formula, symmetry, system, functional, remark, result
Hf₃Si₂, "P4/mbm, tetragonal", -, AM05+U, -, electronic density of states near the Fermi level (within about 0.4 eV) 0.649 states/eV per atom
Co₂GeLa₂Pb₃Si₂, "C2, monoclinic", -, HSE06 hybrid DFT, -, electronic density of states near the Fermi level (within about 0.4 eV) 0.295 states/eV per atom; formation energy referenced to the I4mm phases of LaCoGe₂Si and LaCoPb₂Si 25.91 meV atom⁻¹
Co₈ScZr₃, "R3m, rhombohedral", -, MS-PBEl, -, electronic density of states near the Fermi level (within about 0.4 eV) 1.206 states/eV per atom
AsBiSe, "Pnma, orthorhombic", "Sn at the As position (SnAs), 1 out of 8", r2SCAN meta-GGA, -, electronic density of states near the Fermi level (within about 0.4 eV) 0.166 states/eV per atom
Al₈Fe₄Hf, "I4/mmm, tetragonal", "Zn at the Al position (ZnAl) (12-fold site), 1 out of 32", r2SCAN meta-GGA, -, electronic density of states near the Fermi level (within about 0.4 eV) 0.444 states/eV per atom; near-E_F spin polarization -25.15 %; cell spin magnetic moment 25.68 Bohr magnetons; maximum local spin moment 1.957 Bohr magnetons
FeNb₆Rh, "Pm3̄, cubic", "neutral Fe-on-Rh antisite (FeRh), 32-atom simulation cell", OFR2, -, electronic density of states near the Fermi level (within about 0.4 eV) 0.839 states/eV per atom
Au₄BaIn₆, "P6̄m2, hexagonal", -, SOGGA, doubtful, electronic density of states near the Fermi level (within about 0.4 eV) 0.389 states/eV per atom
NbS₃SeW, -, "Br at the Se position (BrSe) in a sheet, 1 out of 6", r²SCAN+SOC, -, electronic density of states near the Fermi level (within about 0.4 eV) 0.349 states/eV per atom
BiIrO₄, "P1̄, triclinic", -, r2SCAN meta-GGA, -, electronic density of states near the Fermi level (within about 0.4 eV) 0.540 states/eV per atom
CaPPt₃, "Pm, monoclinic", -, vdW-DF3-opt1, -, electronic density of states near the Fermi level (within about 0.4 eV) 0.453 states/eV per atom
Sc2Mn3Zn2Cd2, Fmm2, -, r2SCAN meta-GGA, -, electronic density of states near the Fermi level (within about 0.4 eV) 0.625 states/eV per atom
Ti6CoSe2, P31m, "neutral Co-on-Ti antisite (12-fold site), 27-atom cell", r²SCAN+rVV10, -, electronic density of states near the Fermi level (within about 0.4 eV) 0.753 states/eV per atom
BiCaIn₂, "P4/mmm, tetragonal", "neutral In vacancy (VIn), 32-atom simulation cell", GGA-PBEsol, -, electronic density of states near the Fermi level (within about 0.4 eV) 0.453 states/eV per atom
BaGa₄Pd₃, "P4/mmm, tetragonal", -, HSE06 hybrid DFT, -, electronic density of states near the Fermi level (within about 0.4 eV) 0.363 states/eV per atom
AuCu₆Ga, "P6̄m2, hexagonal", "neutral Cu vacancy (VCu) (site 1 of 2), 24-atom simulation cell", r²SCAN-L, -, electronic density of states near the Fermi level (within about 0.4 eV) 0.294 states/eV per atom
Mo₂Ta₂W₃, "C2/m, monoclinic", "Ti at the Ta position (TiTa), 1 out of 8", vdW-DF3-opt1, -, electronic density of states near the Fermi level (within about 0.4 eV) 0.613 states/eV per atom